Simulation summary

optB88-vdW//rev-vdW-DF2 run on adlayer of atomic Cu on Al/Cu-terminated θ-CuAl2(101), 1.41 nm² cell (remark: not checked against measurements; the surface itself rearranges) finished: average formation energy per adsorbate at a coverage of 6.4 nm⁻², relative to bulk Cu = -0.11 eV, average formation energy per adsorbate at a coverage of 23.4 nm⁻², relative to bulk Cu = 0.08 eV
r²SCAN + a Boltzmann size-effect model run on ScPtGa (Pnma), (101) top surface, current in that plane and perpendicular to [010], single crystal with fully diffuse surfaces (remark: not checked against measurements; its bulk resistivity comes from a calculation that missed its lab check) finished: square-wire resistivity at 295 K and 5 nm linewidth = 74.7 μΩ·cm, square-wire resistivity at 295 K and 10 nm linewidth = 53.3 μΩ·cm, square-wire resistivity at 295 K and 20 nm linewidth = 42.8 μΩ·cm
r2SCAN run on Pb (elemental lead) (Fm-3m, No. 225), (1 0 0)-oriented surface, 17.5 Å slab, relaxed in the 1×1 cell, cut between atomic planes 2.50 Å apart, for the Pb atom 2.30 Å below the outermost atom finished: outward displacement from the ideal bulk position = 0.10 Å, in-plane displacement from the bulk position = 0.00 Å, q_Bader = -0.03 e, closest Pb–Pb separation = 3.398 Å
RPBE run on diffusion of Ni along the Σ9 (221)[1-10] symmetric tilt grain boundary of fcc Al (remark: the same calculation in r2SCAN missed its lab check) finished: activation enthalpy of diffusion in the [1-10] direction, including any defect formation enthalpy = 0.60 eV, activation enthalpy of diffusion in the [11-4] direction, including any defect formation enthalpy = 1.14 eV, activation energy in the easiest direction minus the bulk value = -0.85 eV, Ea,gb(min) − Ea,bulk + ΔE_seg = -1.52 eV
r²SCAN on r²SCAN+rVV10 geometries run on 2H-MoSe2:O (P63/mmc, [O] = 3.2×10²⁰ cm⁻³, 1% of Se sites), bulk layered crystal, periodic array of neutral dopants, at the undoped r2SCAN+rVV10 lattice, no spin-orbit coupling (remark: not checked against measurements) finished: CB velocity ratio (doped/undoped, corrected for zone folding, at the EF expected for 1 e⁻ per dopant) = 0.96, conduction-band spectral weight after unfolding, at the energy one electron per impurity atom would reach = 97 %, O-derived fraction of the conduction band (CB) at the nominal Fermi level for one electron per impurity = 0.3 %, projected weight of the undoped conduction band on the atom to be replaced, at the level one electron per dopant would reach = 0.2 %
PBE0-D3(BJ)/SMD//B3LYP-D4 run on aqueous cleavage of the Ga-O bond of Ga(OH)2(H2O)-OIn(OH)2(H2O) (a cluster model of an oxide of In, Ga, Zn or Sn, such as IGZO or ITO) by H2O2 (keeping its O-O bond), 3 further explicit waters, etchant at 1 mol/L, a path on which the metal first binds the new group (remark: this method missed its lab check; includes the metal's uptake of water; the metal may hold too few waters; forms with a further bridge, which can be much lower, were left out) finished: Gibbs energy change ΔG for forming the prereaction complex from the separated reactants at 25 °C = -41.5 kJ mol⁻¹, activation free energy ΔG‡ from the isolated reactants to TS1 at 25 °C (H transfer with formation of the Ga-O bond) = -20.3 kJ mol⁻¹, G(intermediate) − G(separated reactants) at 25 °C (bond intact, new non-aqua ligand on the metal) = -34.8 kJ mol⁻¹, relative free energy of TS2 at 25 °C (Ga-O cleavage, separated reactants taken as zero) = 4.7 kJ mol⁻¹
rev-vdW-DF2 run on SiH2I adsorbed on Si-terminated PtSi(011) (axes b < a < c) precovered with 17.7 Pt per nm², 1.58 nm² cell (remark: the surface itself rearranges; an adsorbed state may be short-lived) finished: closest Si(ads)–Pt(surf) contact = 2.26 Å, closest H(ads)–Pt(surf) contact = 1.66 Å, closest I(ads)–Pt(surf) contact = 2.72 Å, maximum Si–H bond distance in the adsorbate = 1.87 Å, length of the Si–I bond in the adsorbed state = 2.60 Å
binary-encounter-Bethe (BEB) theory on G0W0 levels//ωB97X-D3(BJ) run on gaseous VCl, name: vanadium monochloride (remark: not checked against measurements) finished: k_ion (Maxwellian electrons, kBT = 2 eV) = 6.4e-16 m³/s, k_ion (Maxwellian electrons, kBT = 3 eV) = 3.8e-15 m³/s, k_ion (Maxwellian electrons, kBT = 5 eV) = 1.9e-14 m³/s, k_ion (Maxwellian electrons, kBT = 10 eV) = 7.6e-14 m³/s
HSE06 ΔSCF on r²SCAN+rVV10 geometries run on OH-terminated m-ZrO2(-111) (4.5 bridging OH nm⁻²), Cl atom (bonded to Zr of the surface; accepting an H bond from O) of reacted HfCp2Cl2 (split into C10H10ClHf (on O) and Cl (on Zr)), coverage 0.75 per nm² (remark: its lab check passed, but had no case like this; other products may be lower) finished: Cl 2p3/2 binding energy (referenced to the vacuum level of the adsorbate-free surface, calibrated to one measured line) = 202.58 eV
RPBE run on W (Pm-3n), A15 structure, in shear on (001) along [110], other stresses relaxed (remark: past the first instability in r2SCAN) finished: Cauchy shear stress τ under 28% shear deformation = 19.2 GPa, Cauchy shear stress τ under 31.5% shear deformation = 19.4 GPa, Cauchy shear stress τ under 35% shear deformation = 20.1 GPa, Cauchy shear stress τ under 38.5% shear deformation = 20.9 GPa, Cauchy shear stress τ under 42% shear deformation = 21.3 GPa, Cauchy shear stress τ under 43.8% shear deformation = 21.0 GPa
HSE06 on r²SCAN+rVV10 geometries run on 180° domain wall on (010) in ferroelectric orthorhombic Pca2_1 Hf0.5Zr0.5O2 with Ce substituted for Hf at the wall, with the tetragonal pattern kept and the polar layers in register, cations ordered in planes that alternate along c, charge 0, defect at (0, 0, 0) of the non-polar parent's cell, one defect per 53 Å² of wall (remark: not checked against measurements; the wall slides freely from some places) finished: defect–domain-wall binding energy (positive = attractive) = 0.219 eV
PBEsol run on B1 tantalum(IV) carbide, diffusion of the Cu(Ta)-V(Ta) complex, path: the lowest for long-range travel (remark: a rival form or path lies close; it may have changed its form; not checked against measurements) finished: lowest migration barrier over all orientations under +2% biaxial strain in the (001) plane = 3.784 eV
DD-PBE0 on HSE06 geometries run on bixbyite diindium trioxide, Hf dopant on an In site neighboring a Zn dopant on an In site, charge +1, spin 1/2, on the In site with 6 O at a mean 2.19 Å and the In site with 6 O at a mean 2.19 Å, about C1 symmetry, nucleus: Hf with 6 O at 2.04 to 2.20 Å, part of the defect, 5.07 Å from the atom with the most spin (remark: a lower, rearranged state exists) finished: Voronoi spin population of the atom = 0.000 electrons
ωB97M-V/SMD//B3LYP-D4 run on first intermediate in the aqueous cleavage of the Si-Si bond of SiH(OH)-Si on an edge of a ten-atom cage cut from silicon and capped with H, as on a (100) face (a cluster model of silicon) by F⁻ with NH4⁺, 3 further explicit waters, etchant at 1 mol/L, its parts already together, associative path; at this point: adduct finished: WBI(Si–Si_leaving) = 0.92, partial charge on the central Si from IAO population analysis = 0.84 e, leaving Si atom charge (IAO) = -0.01 e, Si-F Wiberg bond order (new bond) = 0.30
ωB97M-V/SMD//B3LYP-D4 run on TS3 (SiF3-OSiH3 + HF, Si–O cleavage path, SiO2 cluster model, aq.), 6 further explicit waters, etchant at 1 mol/L, associative path; at this point: H transfer finished: Wiberg bond order between the central Si and the leaving O = 0.45, partial charge on the central Si from IAO population analysis = 1.98 e, leaving O atom charge (IAO) = -0.90 e
rev-vdW-DF2 run on β-Si3N4(0001) with 6.0 NH2 and 6.0 NH per nm², band of the twist of CH2 bonded to C and Ru (mixed with the rock of CH2 bonded to C and Ru; the higher in wavenumber of 2 such; one mode per cell) at the reacting site after the step Ru(dmbd)(CO)3 → Ru(dmbd)(CO)2* + CO (dmbd = 2,3-dimethylbutadiene), 1.5 nm² cell (remark: not checked against measurements; the product may have lower forms) finished: out-of-plane IR intensity per cell = 0.4 km/mol
TASK on r²SCAN+rVV10 geometries run on Pt(111)/w-AlN(0001)/Pt(111) capacitor in short circuit, 8 cation planes thick, fcc Pt strained to fit the film, single domain, with 1/3 F added for each outermost cation at its top interface, polarized away from the top interface (remark: not checked against measurements; an interface reacted; an electrode reconstructed in the reference capacitor) finished: change in conduction band offset at the top electrode relative to the stoichiometric interface = -0.46 eV
r²SCAN+rVV10 run on cluster of 3 Pd atoms on the bare ZrN(100) surface, lowest form found, unreacted with the surface (remark: this method missed its lab check; the flat form isn't level) finished: energy per atom to break the cluster up completely into isolated adatoms on the surface = 0.30 eV, detachment energy of one atom to an isolated adatom = 0.41 eV, binding energy per atom relative to free atoms (positive = bound) = 3.78 eV
r2SCAN run on ZnTe (zinc telluride) (F-43m, No. 216), (1 1 0)-oriented surface, 19.5 Å slab, relaxed in the 1×1 cell, cut between atomic planes 2.16 Å apart, with Zn and Te outermost on both sides (remark: may be a surface state) finished: ionisation potential (vacuum level minus highest occupied level) = 5.40 eV
r²SCAN ΔSCF on r²SCAN+rVV10 geometries run on Si(100)-(2×1), with one OH and one H on each dimer, and every OH on the same side of the row, F atom (in C4F5; bonded to C; F-C 1.36 Å) of reacted hexafluorobutadiene (split into C4F5 (on Si) and F (on Si)), coverage 0.85 per nm² (remark: not checked against measurements; the surface is metastable, as it has a lower form; other products may be lower) finished: F 1s chemical shift referenced to F bonded to C in gas-phase C4F6 (F–C 1.35 Å) = -1.96 eV, initial-state part of the F 1s shift (relative to F bonded to C in gaseous C4F6, F-C 1.35 Å) = -0.30 eV, final-state (screening) part of the F 1s shift (relative to F bonded to C in gaseous C4F6, F-C 1.35 Å) = -1.66 eV
PBE0-D3(BJ)/SMD//B3LYP-D4 run on aqueous cleavage of the Ga-O bond of Ga(OH)2(H2O)-OZn(OH)(H2O)2 (a cluster model of an oxide of In, Ga, Zn or Sn, such as IGZO or ITO) by OH⁻, 3 further explicit waters, etchant at 1 mol/L, hydrolysis (remark: this method missed its lab check; includes the metal's uptake of water; the metal may hold too few waters; forms with a further bridge, which can be much lower, were left out) finished: Gibbs energy of the activated complex for gallium–oxygen bond rupture minus that of the isolated reactants at 25 °C = -1.8 kJ mol⁻¹
LAK with a full core hole on r²SCAN geometries run on a-InGaZnO (In:Ga:Zn = 2:1:3), O atom (neighbours Ga at 1.81 Å (which has 4 O), Zn at 2.05 Å (4 O), In at 2.16 Å (6 O)), defect-free, quenched sample 5, 1 eV broadening, energy scale calibrated to ZnO's measured peak (remark: such values missed their lab check; a learned potential made the glass) finished: oxygen K-edge photoabsorption onset (defined by σ reaching 0.25 Mb) = 531.63 eV, spectral centroid Ec of the oxygen K-edge absorption in the range 528 to 548 eV = 538.35 eV, X-ray absorption peak energy Ep (O K edge, 1st of 2 peaks) = 534.1 eV, O K-edge NEXAFS peak energy (2nd peak out of 2) = 535.8 eV
ωB97M-V/SMD//B3LYP-D4 run on the aqueous cleavage of the Si-N bond of Si(NH2)3-NH2 (a cluster model of silicon nitride) by water, 6 further explicit waters, in pure water, an alternative to the lowest path found, associative path (remark: this method missed its lab check; ωB97M-V's Si-N barriers are far below those from measured etch rates) finished: ΔG‡(25 °C, largest rise from reactants or any earlier minimum) = 75.3 kJ mol⁻¹
r2SCAN run on TaN (tantalum(III) nitride) (P-62m, No. 189), ε-phase structure, in tension along [2-1-10], other stresses relaxed (remark: this method missed its lab check) finished: ideal tensile strength (ITS, first local maximum in true stress) = 58.0 GPa, σ_ideal/E = 0.126
r²SCAN molecular dynamics run on bare β-Mo2N(001), recoil ejection of Mo from the surface, kick along the outward normal to the Mo atom, which has 2 Mo-N bonds to the surface and lies 0.43 Å below the highest atom, 1.44 nm² cell at 0 K, one trajectory after a recoil of 7.835 eV finished: instantaneous Ek of Mo in the surface-normal direction at 162.01 fs = 0.68 eV, instantaneous Ek of Mo in the surface-normal direction at 206.92 fs = 0.52 eV
r²SCAN on r²SCAN+rVV10 geometries run on bare anatase TiO2(101), reacted ClF3 (split into ClF2 (on O) and F (on Ti)), coverage 0.86 per nm² (remark: other products may be lower) finished: adsorbate-induced vacuum level shift relative to the adsorbate-free surface = 0.49 eV
RPBE on rescaled r²SCAN geometries run on OsSi (osmium monosilicide) (Pm-3m, No. 221), freestanding (110) thin film (t = 2.29 nm), 11 atomic layers, 300 K, current along [001] (remark: not checked against measurements) finished: width-normalized ballistic conductance at ΔEF = -0.2 eV = 20.3 G₀/nm, width-normalized ballistic conductance at ΔEF = -0.1 eV = 18.7 G₀/nm, width-normalized ballistic conductance at ΔEF = +0.1 eV = 16.4 G₀/nm, width-normalized ballistic conductance at ΔEF = +0.2 eV = 16.7 G₀/nm
rev-vdW-DF2 run on the reaction MoBr* → Mo* + Br* on Si-terminated Mo3Si(110) precovered with 14.8 Si per nm², 1.35 nm² cell (remark: this method missed its lab check on clean surfaces' barriers; the surface itself rearranges; the layer has a lower arrangement that the search missed; the layer rearranges into a higher form than its reference, and a lower one may exist; the top lies below the separated reactants or products) finished: intrinsic activation energy of the surface step, from the adsorbed reactant = 0.77 eV, reverse activation energy relative to the separately adsorbed products = -0.06 eV
RPBE at r²SCAN's lattice run on 4H-carborundum (P6_3mc, No. 186), Ti dopant on a Si site neighboring a native C interstitial, 4H polytype, charge -1, Cs symmetry, local vibrational mode: the 2nd highest of 3, an asymmetric Si-C-Ti stretch (remark: may lie within the host's longitudinal optical band) finished: vibrational frequency in the harmonic approximation = 981 1/cm
rev-vdW-DF2 run on Al(N(CH3)2)I2 adsorbed on Al-terminated D023-ZrAl3(110) (remark: this method missed its lab check on binding energies; some starts fell apart, so it may be short-lived) finished: harmonic Gibbs free energy of adsorption at 10 Pa and 200 °C = -1.36 eV, harmonic Gibbs free energy of adsorption at 10 Pa and 300 °C = -1.06 eV, harmonic Gibbs free energy of adsorption at 10 Pa and 400 °C = -0.76 eV
r²SCAN+rVV10 on rev-vdW-DF2 geometries run on adsorbate-free Rh(111) surface, ordered monolayer of the carboxylic acid C11H5F17O2 (R-COOH → RCOO* + ½ H2, R = 1H,1H,2H,2H-perfluorodecyl) (remark: not checked against measurements; a small difference, which magnifies errors) finished: reaction energy ΔEr per molecule inserted into the monolayer (from 2.30 to 2.68 molecules/nm², negative if downhill) = -3.2 eV, reaction energy ΔEr per molecule inserted into the monolayer (from 2.68 to 3.22 molecules/nm², negative if downhill) = -1.4 eV
one-shot HSE06 on r²SCAN+rVV10 orbitals and geometries run on a free-standing (001) film of 6 cation layers cut from monoclinic (P21/c) ZrO2, 2×1 cell, bare, doped with 2 Dy for Zr and 1 O vacancy per 54 Å² cell, dopants in the outermost cation layer (remark: not checked against measurements) finished: solution energy per Dy, taking up bixbyite Dy2O3 and giving off monoclinic ZrO2 = 0.033 eV per Dy